| crystal | space group | system | method | remark | result |
|---|---|---|---|---|---|
| Cs2 Pb2 S1 Te2 | C2/m | - | HSE06 | - | calculated Eg (direct) 1.773 eV |
| S1 Ti1 | P63/mmc | Ru incorporated on the Ti sublattice, 1 out of 18 | PET-OMAD-S (machine-learned potential) | - | substitution energy E_sub 2.9 eV |
| Ga2 Se1 Y2 | R-3m | - | rSCAN | doubtful: it includes the strain energy of another functional's geometry | enthalpy of formation -1.3 eV atom⁻¹ |
| Cd2HgS2Se | Imm2 | (010) surface, 8.4 Å film | HSE06 | - | calculated band gap 1.9 eV |